At the r2SCAN level, Al1 O1 Sc3 (space group Cmcm, no. 63) shows a ΔEf of -1.53 eV/atom.

According to r2SCAN, Eu1 H6 Mn1 Na1 (space group F-43m, no. 216) has a ΔEf of -0.36 eV/atom.

According to r2SCAN, Cu1 O3 P1 (space group C2/m, no. 12) has a ΔEf of -1.62 eV/atom.

At the r2SCAN level, Y6Sc2Al (space group P42/mnm) shows a ΔEf of -0.04 eV/atom.

According to r2SCAN, Ac2Fe2Si2C (space group C2/m) has a ΔEf of -0.41 eV/atom.

According to r2SCAN, Pd1 Pr1 Sn1 (space group P-62m, no. 189) has a ΔEf of -0.95 eV/atom.

At the r2SCAN+rVV10 level, C22H36F8I2N2O2 (space group P-1, no. 2) shows a ΔEf of -0.37 eV/atom.

At the r2SCAN+rVV10 level, LiAl5Se8 (space group P-42m) shows a ΔEf of -1.06 eV/atom.